formula; space group; case; theory; result
rhombohedral YLuO3(0001) surface; R-3, no. 148; t_film = 19.8 Å; HSE; "⟨dNN⟩ 2.178 Å; vertical distance between the film's topmost and bottommost nuclei 18.54 Å; smallest interatomic separation 2.055 Å"
orthorhombic plutonium triiodide; Cmcm, no. 63; -; HSE06+D3(BJ); largest on-site spin moment 4.918 μB